1. reaction Rh(CH2CHCHCH2)(Cp)* + O* → Rh(CH2CHCHCH)(Cp)* + OH* on Rh(100): rev-vdW-DF2 (remark: this method missed its lab check; an adsorbate's ring lies on the surface, and has nearly left its metal) ΔE‡ from the separately adsorbed reactants 1.16 eV